[LAK on r²SCAN geometries] InGaZnO4 quenched into the amorphous state at 3 K ps⁻¹, In atom (with a share of the trapped electrons; neighbours O at 2.11, 2.21, 2.23 and 2.35 Å; nearest metal Zn at 2.58 Å; 2.5 Å from the defect) at interstitial H (charge -1; as a hydroxyl; nearest metals In at 2.5 Å, In at 2.5 Å, In at 2.7 Å, Zn at 2.8 Å and Zn at 2.8 Å) (remark: such values missed their lab check, which had only other elements; a learned potential made the glass; it may ionize in a larger cell; metals trap two of the electrons, and in HSE06 such forms are almost never as stable as charge +1; includes a lasting rearrangement of the glass): C_Q (e²qQ/h) of ¹¹⁵In = -333 MHz, asymmetry parameter η of the electric field gradient tensor = 0.57